compound & symmetry & theory & remark & surface energy σ [J/m^2] \\
\hline
(110) tetragonal Au2 Co3 Ta4 surface & #139 & DFT-r2SCAN & - & 2.2 \\
(023) orthorhombic C1 O3 Tl1 surface & #63 & DFT-PBEsol & perhaps lowered by a distortion & 0.0 \\